Computed values

## InCa<sub>3</sub>O (Pm-3m)
WC results
V/N: 22 Å³ per atom